| compound | symmetry | case | functional | remark | result |
|---|---|---|---|---|---|
| ordered Ba₀.₅Sr₀.₅TiO₃ | Pmm2 | +2.4% uniaxial strain along [001] | SCAN | doubtful | hole mass (harmonic mean over directions) 1.247 m_e |
| ordered GeSe₀.₅Te₀.₅ | - | isolated sheet, -1% uniaxial strain in its plane, at right angles to a shortest lattice vector | rev-vdW-DF2 | - | hole mass (harmonic mean over directions) 0.119 m_e; energy relative to the unstrained cell 0.271 meV/atom; uniaxial stress, positive in tension -0.505 N/m |
| LiAgS (lithium silver sulfide) | F4̄3m | - | LDA | - | hole mass (harmonic mean over directions) 0.242 m_e; shear modulus (Hill average) 23.98 GPa; Young's modulus (Hill average) 64.51 GPa; elastic constant C11 98.36 GPa; elastic constant C12 54.78 GPa |
| Li2O | Fm-3m | at 1.5 GPa | PBEsol | - | hole mass (harmonic mean over directions) 1.298 m_e |
| rock-salt rubidium bromide | - | +3% biaxial strain in the (110) plane, other dimensions held | LDA | - | hole mass (harmonic mean over directions) 1.312 m_e; energy relative to the unstrained cell 8.086 meV/atom; mean in-plane stress, positive in tension 1.050 GPa |
| ZrTi3O8 | Cmmm | +4.5% shear strain between [100] and [010] | r2SCAN+D3(BJ)-ATM | - | hole mass (harmonic mean over directions) 2.935 m_e; energy relative to the unstrained cell 3.117 meV/atom; shear stress 2.059 GPa |
| HfZr3O8 | Amm2 | +1.5% biaxial strain in the (001) plane, other dimensions held | PBE | doubtful | hole mass (harmonic mean over directions) 1.496 m_e |
| alpha-Si3N4 | P31c | - | PBE | - | hole mass (harmonic mean over directions) 1.377 m_e |
| Ba₃HfSn₂O₉ (barium hafnium tin oxide) | Cmmm | - | LAK | doubtful | hole mass (harmonic mean over directions) 1.169 m_e |
| Al₂InN₃ (aluminum indium nitride) | P3̄m1 | -2% biaxial strain in the (0001) plane | PBE | doubtful | hole mass (harmonic mean over directions) 0.683 m_e |
| CdZnTe2 | P-4m2 | - | PW91 | - | hole mass (harmonic mean over directions) 0.153 m_e |
| Al3As2Sb | P3m1 | - | vdW-DF-cx | - | hole mass (harmonic mean over directions) 0.225 m_e; shear modulus (Hill average) 34.78 GPa; Young's modulus (Hill average) 88.07 GPa; elastic constant C11 115.8 GPa; elastic constant C12 39.02 GPa |
| ordered Sc₀.₅Ga₀.₅N | R3̄m | - | TPSS | - | hole mass (harmonic mean over directions) 0.636 m_e |
| ordered GeS₀.₂₅Se₀.₂₅Te₀.₅ | - | isolated sheet, +1% biaxial strain in its plane | PBE | - | hole mass (harmonic mean over directions) 0.198 m_e |
| ordered Hf₀.₂₅Zr₀.₂₅Ti₀.₅O₂ | Imm2 | - | PBE | - | hole mass (harmonic mean over directions) 2.327 m_e |
| Al2SnO5 | Cmcm | - | PBE | doubtful | hole mass (harmonic mean over directions) 2.368 m_e |
| GeSi₂O₆ | C222 | -1% uniaxial strain along [001] | r2SCAN | doubtful | hole mass (harmonic mean over directions) 2.776 m_e |
| ordered GaTe₀.₅Se₀.₅ | P6₃mc | - | rev-vdW-DF2 | - | hole mass (harmonic mean over directions) 0.191 m_e; shear modulus (Hill average) 16.12 GPa; Young's modulus (Hill average) 40.29 GPa; elastic constant C11 75.33 GPa; elastic constant C12 18.31 GPa |
| CaSe (calcium selenide) | Fm3̄m | on the lattice of PbSe | LDA | - | hole mass (harmonic mean over directions) 0.388 m_e |
| MgCdZn2O4 | Amm2 | -1.2% biaxial strain in the (001) plane | PBEsol+D3 | - | hole mass (harmonic mean over directions) 0.520 m_e; energy relative to the unstrained cell 2.295 meV/atom; mean in-plane stress, positive in tension -2.329 GPa |
| PbSn₃O₄ (lead tin oxide) | Cm | at 2 GPa | PBEsol | - | hole mass (harmonic mean over directions) 1.194 m_e |
| In3P2As | Pmn21 | - | r2SCAN | - | hole mass (harmonic mean over directions) 0.128 m_e; energy relative to the Pmm2 order -0.619 meV/atom |
| Li₂S (lithium sulfide) | P4₂/mnm | - | PBEsol+D3(BJ) | - | hole mass (harmonic mean over directions) 0.816 m_e |
| AlB₂N₂P | Amm2 | - | LDA | doubtful | hole mass (harmonic mean over directions) 0.591 m_e |
| BiSb₅Te₉ | - | isolated sheet, +2% uniaxial strain along a shortest lattice vector, other dimensions held | WC | - | hole mass (harmonic mean over directions) 0.782 m_e |
| La₂YAl₃O₉ (lanthanum yttrium aluminum oxide) | Cmmm | - | PBE | - | hole mass (harmonic mean over directions) 0.867 m_e |
| ordered W₀.₅Mo₀.₅S₂ | R3m | +3% uniaxial strain along [1-100] | GFN1-xTB (tight binding) | - | hole mass (harmonic mean over directions) 0.624 m_e; energy relative to the unstrained cell 7.463 meV/atom; uniaxial stress, positive in tension 4.553 GPa |
| SnWO5 | C2 | - | mBJ | - | hole mass (harmonic mean over directions) 4.342 m_e |
| w-BN | P63mc | - | vdW-DF-cx | - | hole mass (harmonic mean over directions) 0.694 m_e |
| ordered InSe₀.₂₅S₀.₇₅ | P3m1 | - | revPBE+D3(BJ) | - | hole mass (harmonic mean over directions) 0.237 m_e |
| TiSiO4 | P2 | -3% biaxial strain in the (100) plane | PBEsol | doubtful | hole mass (harmonic mean over directions) 3.040 m_e |
| Al₃PAs₂ | P3m1 | - | PBE | - | hole mass (harmonic mean over directions) 0.267 m_e; shear modulus (Hill average) 42.12 GPa; Young's modulus (Hill average) 105.8 GPa; elastic constant C11 136.0 GPa; elastic constant C12 44.33 GPa |